Q: What does ωB97M-V/SMD//B3LYP-D4 with no outer waters give for [Zn(C6H4O2)(H2O)4](aq) (octahedral, singlet, ligand bound by 2 phenolic O; ligand, in any protonation state: catecholate)?
A: The Wiberg bond order from Zn to the ligand's phenolic O is 0.16, the Zn–O_w Wiberg bond index (min) is 0.08 and the largest Zn–O(water) Wiberg bond index is 0.10.